Simulation summary

At the r2SCAN level, rhombohedral Pt2Sn5 (space group R-3m) shows a D(E) averaged from about 0.2 eV below to about 0.2 eV above EF of 0.351 states/eV per atom. At the r2SCAN level, the (311) surface of Au3Cu (space group Pm-3m) (4.8 Å film) shows a D(E) averaged from about 0.2 eV below to about 0.2 eV above EF of 0.277 states/eV per atom. According to HSE06, a (010) slab of orthorhombic TiMo (space group Pmmn) (8.9 Å slab) has a D(E) averaged from about 0.2 eV below to about 0.2 eV above EF of 0.694 states/eV per atom. At the HSE06 level, a (100) slab of orthorhombic CaAuIn (space group Pnma) (3.6 Å slab) (remark: doubtful) shows a D(E) averaged from about 0.2 eV below to about 0.2 eV above EF of 0.426 states/eV per atom.